## amorphous HfO2 with 6.7 OH per nm², reaction O-H* + SiH3(nBu) → O-SiH2(nBu)* + H2 (SiH3(nBu) = butylsilane), 1.19 nm² cell
ωB97M-V//r2SCAN+rVV10 results
remark: r2SCAN+rVV10 missed its lab check on barriers; a lower path may exist; one patch of a glass that a learned potential made
ΔE‡ (from the adsorbed state): 1.51 eV
TS energy relative to separated reactants: 0.57 eV

## disordered RuO2 layer on Ru(0001), with 3.8 OH per nm² (a model of ruthenium's native oxide), carrying the product of O-H* + MoOF4 → O-MoOF3* + HF, reaction MoOF3* + H2 → MoHF3(OH)*, 1.57 nm² cell
r2SCAN+rVV10 results
remark: one patch of a glass that a learned potential made
Bader net atomic charge of the reacting Mo at the saddle point: 2.83 e
Bader net atomic charge of the reacting O at the saddle point: -0.88 e

## clean Ru(0001) surface, reaction [C5H6O2]H* + Hf(OtBu)4 → [C5H6O2]Hf(OtBu)3* + tBuOH (Hf(OtBu)4 = tetrakis(tert-butoxo)hafnium) at a full inhibitor layer of acetylacetone (enol) (bound by Hacac → C5H7O2* + ½ H2; 2.5 per nm²), 1.57 nm² cell, gas at 10 Pa
transition-state theory on optB88-vdW//r2SCAN+rVV10 results
remark: not checked against measurements; with estimated vibrations
log10(net TOF / s⁻¹) at 150 °C, without competing reactions: -0.8
log10(net TOF / s⁻¹) at 250 °C, without competing reactions: -0.6
log10(net TOF / s⁻¹) at 350 °C, without competing reactions: -0.8

## bare TiN(100), reaction [CH3O3S]* + Ru(tmm)(CO)3 → [CH3O3S]Ru(tmm)(CO)2* + CO (Ru(tmm)(CO)3 = tricarbonyl(trimethylenemethane)ruthenium) at a full inhibitor layer of methanesulfonic acid (bound by MeSO3H → CH3SO3* + ½ H2; 5.6 per nm²), less one molecule per cell,, 1.78 nm² cell, gas at 10 Pa
transition-state theory on rev-vdW-DF2//r2SCAN+rVV10 results
remark: not checked against measurements; its electronic state is in doubt; with estimated vibrations
Arrhenius desorption energy E_des of the gaseous product, T = 250 °C: 0.78 eV
250 °C desorption rate constant of the gaseous product, as log10(k/s⁻¹): 8.3

## a-SiO₂ with a surface OH coverage of 4.1 per nm², reaction O-H* + Mn(iPr-amd)2 → O-Mn(iPr-amd)* + HiPr-amd (Mn(iPr-amd)2 = bis(N,N'-diisopropylacetamidinato)manganese), 1.45 nm² cell, gas at 10 Pa
transition-state theory on optB88-vdW//r2SCAN+rVV10 results
remark: r2SCAN+rVV10 missed its lab check on sticking probabilities; an upper limit; no saddle was found; one patch of a glass that a learned potential made; the slab has a lower form
log10(net TOF / s⁻¹) at 150 °C, without competing reactions: 4.1
log10(net TOF / s⁻¹) at 250 °C, without competing reactions: 4.1
log10(net TOF / s⁻¹) at 350 °C, without competing reactions: 4.1
log10(net TOF / s⁻¹) at 450 °C, without competing reactions: 4.0

## clean Cu(111) surface, bis(ethylcyclopentadienyl)ruthenium adsorbed on a full inhibitor layer of imidazole (bound by imidazole → C3H3N2* + ½ H2; 6.1 per nm²), less one molecule per cell,, 1.48 nm² cell, gas at 10 Pa
transition-state theory on r2SCAN+rVV10 results
remark: not checked against measurements; with estimated vibrations
log10 of the equilibrium fractional coverage by the intact molecule at 250 °C, ignoring reactions: -7.6

## Si₀.₅Ge₀.₅(100) surface with each dimer's Si bearing OH and its Ge bearing H, on alternate sides of the dimer row, reaction O-H* + MoO2Cl2 → O-MoOCl2(OH)*, 1.22 nm² cell
optB88-vdW//r2SCAN+rVV10 results
remark: r2SCAN+rVV10 missed its lab check on barriers; a lower, reacted state exists; one random arrangement of the alloy
ΔE‡ (from the adsorbed state): 0.87 eV

## hydroxylated wurtzite ZnO(0001) (5.6 bridging OH/nm²), Mo(CO)6 adsorbed, 1.08 nm² cell
transition-state theory on HSE06-D3(BJ)//r2SCAN+rVV10 results
remark: not checked against measurements; the polar slab has an unscreened field
Ea(molecular desorption, 250 °C) in the Arrhenius rate law: 0.51 eV
log10 of the molecular desorption rate constant in s⁻¹ at 150 °C: 10.8
log10 of the molecular desorption rate constant in s⁻¹ at 250 °C: 12.0
log10 of the molecular desorption rate constant in s⁻¹ at 350 °C: 12.7

## a-Si₃N₄ surface bearing 4.3 NH₂ groups and 4.3 NH groups per nm², tetrakis(dimethylamido)hafnium adsorbed on a full inhibitor layer of benzoic acid (bound by PhCOOH + NH2* → C7H5O2* + NH3; 4.3 per nm²), less one molecule per cell,, 1.16 nm² cell
rev-vdW-DF2//r2SCAN+rVV10 results
remark: not checked against measurements; one patch of a glass that a learned potential made; the slab has a lower form
molecular adsorption energy (negative if bound): -0.66 eV

## Si(100)-(2×1), with one H on each dimer atom, carrying the product of Ru(PhEt)(Et-chd) → Ru(PhEt)* + Et-chd, reaction RuH(PhEt)* + H2 → RuH(H2)* + PhEt, 1.18 nm² cell, gas at 10 Pa
transition-state theory on ωB97M-V//r2SCAN+rVV10 results
remark: not checked against measurements; a lower path may exist; the adsorbed product is no minimum; the precursor's own reaction is doubtful; the products lie above the transition state
log10(net TOF / s⁻¹) at 150 °C, without competing reactions: -15.9
log10(net TOF / s⁻¹) at 250 °C, without competing reactions: -11.3
log10(net TOF / s⁻¹) at 350 °C, without competing reactions: -8.3
log10(net TOF / s⁻¹) at 450 °C, without competing reactions: -6.3

## amorphous Al2O3 with 7.2 OH per nm², reaction C5H7O2* + H2O → Hacac + OH* at a full inhibitor layer of acetylacetone (enol) (bound by Hacac + OH* → C5H7O2* + H2O; 3.6 per nm²), 1.11 nm² cell, gas at 10 Pa
transition-state theory on optB88-vdW//r2SCAN+rVV10 results
remark: r2SCAN+rVV10 missed its lab check on layers' densities and losses; one patch of a glass that a learned potential made; the slab has a lower form; the top comes before the co-reactant splits
Arrhenius activation energy for reaction from the adsorbed state (250 °C): 1.32 eV
log10 of the forward rate constant from the adsorbed state (s⁻¹) at 250 °C: 0.7
log10 of the reverse rate constant in s⁻¹ at 250 °C: 12.3
log10 of the fraction of impinging molecules that react at 250 °C: -8.0

## tungsten (110) surface with an ordered (2×1) oxygen adlayer in three-fold hollows at half-monolayer coverage, reaction RuCp2 → Ru(C5H5)* + C5H5* (RuCp2 = bis(cyclopentadienyl)ruthenium), 1.13 nm² cell, gas at 10 Pa
transition-state theory on optB88-vdW//r2SCAN+rVV10 results
remark: r2SCAN+rVV10 missed its lab check on sticking probabilities; a lower path may exist; the product can fall back, so it assumes a further step that takes 1 s; the saddle may be that of another motion; with estimated vibrations
log10(net TOF / s⁻¹) at 150 °C, without competing reactions: -9.0
log10(net TOF / s⁻¹) at 250 °C, without competing reactions: -8.9
log10(net TOF / s⁻¹) at 350 °C, without competing reactions: -9.6
log10(net TOF / s⁻¹) at 450 °C, without competing reactions: -10.0

## clean Mo(110) surface, reaction HfCp2Me2 → C12H15Hf* + H* (by C-H scission; HfCp2Me2 = bis(cyclopentadienyl)dimethylhafnium), 1.12 nm² cell
RPBE//r2SCAN+rVV10 results
remark: r2SCAN+rVV10 missed its lab check on barriers; a lower path may exist; other bonds change too; the adsorbed molecule has a nearly broken bond; the saddle may be that of another motion
ΔE‡ (from the adsorbed state): 0.08 eV

## amorphous MoO3 with 4.1 OH per nm² (a model of molybdenum's native oxide), carrying the product of MoOCl4 → MoOCl3* + Cl*, H2 adsorbed, 1.46 nm² cell
transition-state theory on ωB97M-V//r2SCAN+rVV10 results
remark: not checked against measurements; one patch of a glass that a learned potential made; the precursor's own reaction is doubtful
log10 of the molecular desorption rate constant in s⁻¹ at 150 °C: 12.0
log10 of the molecular desorption rate constant in s⁻¹ at 250 °C: 11.9
log10 of the molecular desorption rate constant in s⁻¹ at 350 °C: 11.7
log10 of the molecular desorption rate constant in s⁻¹ at 450 °C: 11.7

## clean Pt(111) surface, reaction C6H15O3Si* → C6H14O3Si + H* at a full inhibitor layer of trimethoxy(propyl)silane (bound by Si(nPr)(OMe)3 → SiC6H15O3* + ½ H2; 1.8 per nm²), 1.67 nm² cell
transition-state theory on r2SCAN+rVV10 results
remark: this method missed its lab check on layers' densities and losses
250 °C desorption rate constant of the gaseous product, as log10(k/s⁻¹): 4.9